{"compound": "low-density non-crystalline InGaZnO4 (mass density 5.53 g/cm³)", "system": "Zn atom (with a share of the trapped electrons; neighbours O at 1.96, 2.06 and 2.12 Å; nearest metal Ga at 2.55 Å; 1.65 Å from the defect) at an O vacancy (charge 0; the missing O was bonded to 2 In, 1 Ga and 1 Zn; nearest metals Ga at 1.4 Å, Zn at 1.6 Å, In at 2.5 Å, In at 2.9 Å and Ga at 3.1 Å)", "method": "r2SCAN ΔSCF", "remark": "not checked against measurements; a learned potential made the glass", "Zn 2p XPS binding energy shift vs. the mean over Zn atoms in the defect-free film [eV]": 0.04}